Computed values

Compound	Case	Method	Remark	Result
bare Ru(0001)	reaction GaMe3 → GaMe2* + Me* (dissociative adsorption), 1.01 nm² cell	RPBE//r²SCAN+rVV10	not checked against measurements; other bonds change too	energy of reaction, from isolated reactants to product -1.03 eV
hydrogen interstitial (H_i) in amorphous In-Zn oxide with In:Zn = 1:3	S1 (153-atom structural model)	r²SCAN + transition-state theory	a learned potential made the glass; not checked against measurements	hydrogen/deuterium diffusion coefficient ratio, DH/DD, at 100 °C 1.8; hydrogen/deuterium diffusion coefficient ratio, DH/DD, at 200 °C 1.7; hydrogen/deuterium diffusion coefficient ratio, DH/DD, at 300 °C 1.6; hydrogen/deuterium diffusion coefficient ratio, DH/DD, at 400 °C 1.5
the gas-phase silylation ZrCl4 + SiHCl3 → Zr(SiCl3)Cl3 + HCl	-	transition-state theory with Eckart tunneling on ωB97M-V//ωB97X-D3(BJ)	not checked against measurements	log₁₀ of the second-order rate constant (cm³ molecule⁻¹ s⁻¹) in the infinite-pressure limit at 100 °C -42.1; log₁₀ of the second-order rate constant (cm³ molecule⁻¹ s⁻¹) in the infinite-pressure limit at 200 °C -36.2; log₁₀ of the second-order rate constant (cm³ molecule⁻¹ s⁻¹) in the infinite-pressure limit at 300 °C -32.4; log₁₀ of the second-order rate constant (cm³ molecule⁻¹ s⁻¹) in the infinite-pressure limit at 400 °C -29.7
OH-terminated amorphous Ta2O5 (4.7 OH nm⁻²)	reaction MoCl5 → MoCl4* + Cl* at a full inhibitor layer of (dimethylamino)trimethylsilane (bound by SiMe3(NMe2) + H* → SiC3H9* + C2H7N; 3.9 per nm²), less one molecule per cell,, 1.27 nm² of surface per supercell	r²SCAN+rVV10	an unconfirmed saddle; one patch of a glass that a learned potential made; the slab has a lower form	TS bond length of the reacting Mo–O pair 2.04 Å; TS bond length of the reacting Cl–Ta pair 2.90 Å; TS bond length of the reacting Mo–Cl pair 2.41 Å; TS bond length of the reacting O–Ta pair 2.27 Å